We ran r2SCAN on NaHfTe2 in R-3m and found that its net magnetization is 0.00 Bohr magnetons per atom.